Calculated properties

HSE06-D3(BJ)//r²SCAN+rVV10 with a CCSD(T) cluster correction predicts that the reaction O-SiH2I* + OH → O-SiHI* + H2O (hydrogen abstraction by a radical; following O-H* + SiH2I2 → O-SiH2I* + HI; the grafted Si is bonded to one O of the surface) on hydroxylated α-cristobalite SiO2(101) (single silanols, 4.9 OH/nm²) (1.63 nm² cell) (remark: not checked against measurements; a lower path may exist; depends by tenths of an eV on whether the radical is hydrogen-bonded; depends on whether the radical takes a hydrogen bond; the saddle may be that of another motion) has an activation barrier (from the adsorbed state) of 0.18 eV, a transition-state energy (relative to the separated reactants) of -0.15 eV, a reverse barrier (from the adsorbed products) of 1.59 eV and an overall barrier (largest rise from any state to a later one, desorption included) of 0.50 eV.